First-principles data

clean molybdenum (110) surface, Mo(CO)6 adsorbed on a full inhibitor layer of butylamine (bound by BuNH2 → C4H10N* + ½ H2; 5.9 per nm²), less one molecule per cell,, 1.54 nm² supercell / r2SCAN+rVV10 (remark: not checked against measurements; it binds more strongly between the inhibitors; its electronic state is in doubt) / non-dissociative adsorption energy (negative if bound): -0.53 eV
gas-phase dissociative ionization e⁻ + GeMe3 → GeMe2 + CH3⁺ + 2 e⁻ / CCSD(T)//ωB97X-D3(BJ) (remark: not checked against measurements; a structure keeps a stray imaginary mode) / thermodynamic energy threshold E_thr at 0 K: 11.86 eV
BuOH adsorbed on amorphous SiO2 with 4.1 Si-CH3 per nm², associative (non-dissociative) adsorption at 0.69 nm⁻² / rev-vdW-DF2//r2SCAN+rVV10 (remark: not checked against measurements; one small patch, and a learned potential made the glass) / E_slab+ads − E_slab − E_ads,free: -0.58 eV
clean ruthenium (0001) surface, reaction Ru(tmm)(CO)3 → C7H5O3Ru* + H* (by C-H scission; Ru(tmm)(CO)3 = tricarbonyl(trimethylenemethane)ruthenium) at a full inhibitor layer of benzaldehyde (bound by benzaldehyde → C7H5O* + ½ H2; 2.5 per nm²), less one molecule per cell,, in-plane cell area 1.57 nm², pressure of the gas 10 Pa / transition-state theory on r2SCAN+rVV10 (remark: not checked against measurements; with estimated vibrations) / Arrhenius activation energy of the reaction from the adsorbed state at 250 °C: 0.33 eV / log10 of the forward prefactor in s⁻¹ at 250 °C, with the adsorbed state as the initial state: 12.5 / log10(k/s⁻¹) from the adsorbed state at 250 °C: 9.2 / log10 of the backward rate constant (s⁻¹) at 250 °C: 8.1 / base-10 logarithm of the reactive sticking coefficient, 250 °C: -1.6
Zr(NMe2)4 adsorbed on Si(111), with one H on each top Si atom, associative (non-dissociative) adsorption at 0.87 nm⁻² / ωB97M-V//r2SCAN+rVV10 (remark: not checked against measurements) / E_slab+ads − E_slab − E_ads,free: -0.73 eV
surface reaction CH3NHCH2CH2_ads → CH3NHCH2CH_ads + H_ads on single-crystal Ni(111) / r2SCAN+rVV10//rev-vdW-DF2 (remark: the same calculation in rev-vdW-DF2 missed its lab check) / energy barrier for the surface reaction from the adsorbed initial state: 0.45 eV
gaseous Ru(allyl)Br(CO), name: (allyl)bromo(carbonyl)ruthenium / binary-encounter-Bethe (BEB) theory on Hartree-Fock orbitals with an ωB97M-V threshold (remark: not checked against measurements; Hartree-Fock's electronic state may differ from DFT's) / Maxwellian electron-impact ionization rate coefficient at T_e = 2 eV: 6.7e-16 m³/s / Maxwellian electron-impact ionization rate coefficient at T_e = 3 eV: 4.7e-15 m³/s / Maxwellian electron-impact ionization rate coefficient at T_e = 5 eV: 2.7e-14 m³/s / Maxwellian electron-impact ionization rate coefficient at T_e = 10 eV: 1.3e-13 m³/s
Sn atom inserted into amorphous Cu50Ta50, geometry-optimized from the largest cavities, site average / RPBE on r2SCAN geometries (remark: not checked against measurements; a learned potential made the glass) / solution energy with respect to elemental bulk Sn: 0.65 eV